the transition state of the gas-phase protolysis MnCp2 + HCOOH → Mn(HCOO)Cp + CpH (sextet path) was studied in ωB97X-D3(BJ), where its breaking Mn–C bond length equals 2.41 Å, its Mayer bond order of the breaking Mn–C bond equals 0.73, its breaking H–O bond length equals 1.26 Å, its Mayer bond order of the breaking H–O bond equals 0.43, its length of the forming Mn–O bond equals 2.05 Å and its forming-bond Mn-O Mayer BO equals 0.38.